First-principles data

With r2SCAN meta-GGA, we obtain for trigonal Ge2Ir2LaMg (space group No. 164) a lowest zone-center optical phonon frequency (negative if imaginary) of 55.04 1/cm. Calculations on tetragonal Ni4Pd3PtSn8 (space group No. 107) with PET-OMat-S (machine-learned potential) yield a volume per atom of 18.4 Å³/atom.